Calculated properties

compound; space group; case; theory; result
yttrium dialuminide (YAl₂); No. 191; -; TM; volume 20.5 Å³/atom
caesium hexafluorotitanate (Cs₂TiF₆); No. 225; -; SCAN; energy of formation -3.55 eV/atom
AgHfPd₂; No. 123; -; r²SCAN; "density of states within about 0.2 eV of the Fermi level 0.301 states/eV per atom; mean Fermi velocity 7.044 10⁵ m/s; Drude plasma energy (mean over directions) 4.937 eV; Drude plasma energy (in the basal plane) 5.142 eV; Drude plasma energy (along c) 4.498 eV; resistivity times mean free path, ρλ (mean over directions) 14.59 10⁻¹⁶ Ω m²"
ordered In₀.₂Al₀.₈Sb₀.₂As₀.₈; No. 160; (112̄0) plane strained biaxially by +1%, remaining dimensions unchanged; HSE; lowest optical phonon at the zone centre (negative if imaginary) 40.84 cm⁻¹
Ga4SiO8; C2/m; +4.5% biaxial strain in the (001) plane, other dimensions held; r²SCAN; "mean distance to the nearest neighbour 1.855 Å; shortest distance from Si to its first shell of neighbours 1.738 Å; longest distance from Si to its first shell of neighbours 1.936 Å"
ZnGaAlS₃O; No. 1; -; HSE; calculated band gap 3.32 eV
CrGa2Te4; P-3m1; -; r2SCAN+rVV10; volume 29.5 Å³/atom
gallium niobate (GaNbO₄); No. 12; +0.75% isotropic strain within the (001) plane; GGA-PBEsol; "energy relative to the unstrained cell 1.456 meV/atom; mean in-plane stress, positive in tension 2.483 GPa"